formula	case	method	remark	isotropic ²⁷Al HFCC [MHz]	²⁷Al anisotropic hyperfine constant b (A∥ = a + 2b) [MHz]
α-Al2O3	silicon–oxygen complex (Si_Al–O_i), charge 0, spin 1/2, about C1 symmetry, nucleus: Al with 6 O at 1.83 to 2.06 Å, 2.31 Å from the atom with the most spin	HSE06	this charge is never the stable one; the isotropic part lacks core polarization	-20.1	0.85
AlN	substitutional palladium on the aluminum site (Pd_Al), charge -2, spin 1/2, about Cs symmetry, nucleus: Al with 4 N at 1.89 Å, 5.04 Å from the atom with the most spin	HSE06	the isotropic part lacks core polarization	10.2	0.99